First-principles data

formula; space group; case; method; result
Cs2OsO2Cl4; I4/mmm; Os-189 Mossbauer data; r2SCAN+rVV10; "Mössbauer quadrupole coupling of osmium -46.28 mm/s; EFG tensor eigenvalue Vzz for Os -65.0 ×10²¹ V/m²; quadrupole asymmetry parameter for osmium 0.00"
ZrRu3B2; P6/mmm; Ru-99 Mossbauer data; r2SCAN meta-GGA; "Mössbauer quadrupole coupling of ruthenium -0.55 mm/s; EFG tensor eigenvalue Vzz for Ru -7.04 ×10²¹ V/m²; quadrupole asymmetry parameter for ruthenium 0.58"